First-principles data

## Ag₂CdTiSe₂Te₂ (Fmm2, #42)
r²SCAN results
V/N: 29.4 Å³/atom